Task: estimate the MACE-MPA-0 (machine-learned potential) result for the neutral point defect O_i in B3 ZnO (32-atom cell, O-rich).
Answer: formation energy 1.8 eV

Task: estimate the PET-MAD-S 1.6 (machine-learned potential) result for the neutral point defect V_Se (next to 1 Mg and 3 Zn) in ordered Mg0.5Zn0.5S0.5Se0.5 in P3m1 (48-atom cell, from the pure elements).
Answer: formation energy 4.2 eV

Q: What does TPSS give for PtPdSe2S2(001) surface in P2_1/c (8.4 Å film)?
A: The ionization energy is 4.7 eV.

Task: estimate the rigid-ion Morse (force field) result for ordered Mg0.75Zn0.25O in I4/mmm.
Answer: volume 9 Å³ per atom

Task: estimate the HSE result for rocksalt YN in Fm-3m.
Answer: calculated band gap 1.1 eV
In experiments on it, the band gap is 1.5 eV.

Q: What does r²SCAN give for ordered Cd0.5Hg0.5S(11-20) surface in P3m1 (4.2 Å film)?
A: The electron affinity is 4.0 eV.

Q: What does vdW-DF-cx give for tetragonal WO3 in P4/ncc (remark: doubtful: it includes the strain energy of another functional's geometry)?
A: The formation energy is -2.3 eV per atom.
Experimentally, WO3 (monoclinic, P21/c) has a formation enthalpy of -842.7 kJ/mol (298 K).

Task: estimate the LDA result for YScInN3 in I4mm.
Answer: hole mass (harmonic mean over directions) 0.375 m_e